Simulation summary

CH3 on Al/Ni-terminated NiAl(110) at an initial Al adatom coverage of 12.8 × 10¹⁴ cm⁻², supercell area of 0.94 nm²
functional: r²SCAN+rVV10//rev-vdW-DF2
remark: the same calculation in rev-vdW-DF2 missed its lab check on clean surfaces; the surface itself rearranges
surface binding energy of the adsorbate, E_b (negative if bound): -2.13 eV
ΔΔE_ads vs. clean surface (positive = weaker binding): -0.44 eV

C2H2 adsorbed on Ir(111) already carrying 16.5 Si adatoms per square nanometre, supercell area of 1.03 nm²
functional: r²SCAN+rVV10//rev-vdW-DF2
remark: the same calculation in rev-vdW-DF2 missed its lab check on clean surfaces; the surface itself rearranges; the layer has a lower arrangement that the search missed; the layer is metastable
surface binding energy of the adsorbate, E_b (negative if bound): -3.76 eV
ΔΔE_ads vs. clean surface (positive = weaker binding): -0.38 eV

TiCl4 adsorbed on Ru(0001), with a full layer of H in fcc hollows, coverage 0.99 per nm², intact
functional: r²SCAN+rVV10
remark: not checked against measurements
adsorption energy, negative when adsorption is favourable: -0.49 eV

amorphous SiO2 bearing 4.1 OH per nm², with adsorbed SnCl4, 0.69 intact molecules per nm²
functional: HSE06-D3//r²SCAN+rVV10
remark: the same calculation in r2SCAN+rVV10 missed its lab check; one small patch, and a learned potential made the glass; the surface is metastable, as it has a lower form
adsorption energy, negative when adsorption is favourable: -0.83 eV

SiH3Cl adsorbed on Cl-terminated Si(100)-(2×1) with one Cl per dimer atom, 0.85 intact molecules per nm²
functional: ωB97M-V//r²SCAN+rVV10
remark: not checked against measurements
adsorption energy, negative when adsorption is favourable: -0.23 eV

adsorbed PH3 on β-Si3N4(0001) terminated with 6.0 F plus 6.0 NH per nm², 0.67 intact molecules per nm²
functional: ωB97M-V//r²SCAN+rVV10
remark: not checked against measurements
adsorption energy, negative when adsorption is favourable: -0.32 eV

S adsorbed on the clean m-ZrO2(-111) surface, adsorbate density 0.75 nm^-2
functional: HSE06-D3//r²SCAN+rVV10
remark: not checked against measurements
adsorption energy, negative when adsorption is favourable: -2.87 eV

MoF6 adsorbate on a fluorinated m-HfO2(-111) slab, 18.3 F atoms/nm², 0.76 intact molecules per nm²
functional: HSE06-D3//r²SCAN+rVV10
remark: not checked against measurements; the surface is metastable, as it has a lower form; a bond of the surface opens
adsorption energy, negative when adsorption is favourable: -0.56 eV

O3 on fluorinated β-Ga2O3(010) (2.9 terminal F and 8.7 bridging F per nm²), 0.73 intact molecules per nm²
functional: HSE06-D3//r²SCAN+rVV10
remark: not checked against measurements; the surface is metastable, as it has a lower form
adsorption energy, negative when adsorption is favourable: -0.60 eV

HfCl4 adsorbed on bare Nb(110), coverage 0.81 per nm², intact
functional: rev-vdW-DF2
remark: the same calculation in r2SCAN+rVV10 missed its lab check; partly dissociated, with a bond stretched by over 18%; at best metastable, as a reacted form is lower in r2SCAN+rVV10
adsorption energy, negative when adsorption is favourable: -2.93 eV

HfBr4 on TiN(111) terminated by a complete O layer in the following N positions, with H on one third of the O, 1.08 intact molecules per nm²
functional: r²SCAN+rVV10
remark: not checked against measurements; an idealized termination
adsorption energy, negative when adsorption is favourable: -1.38 eV

SiHI3 adsorbed on the (10-12) facet of TaSi2 with Si as the terminating layer
functional: rev-vdW-DF2
remark: this method missed its lab check
surface binding energy of the adsorbate, E_b (negative if bound): -0.68 eV
E_form (ref. HI(g), SiH4(g), H2(g)): -2.70 eV